crystal	system	theory	deformation energy of the surface [eV]	deformation energy of the adsorbate [eV]	interaction energy between the deformed adsorbate and the deformed surface [eV]	nonlocal vdW term of the adsorption energy [eV]
SiMe3(NMe2) adsorbed on α-quartz SiO2(0001) with 9.7 F per nm²	coverage 0.70 per nm², intact	r²SCAN+rVV10	1.75	0.35	-2.61	-0.50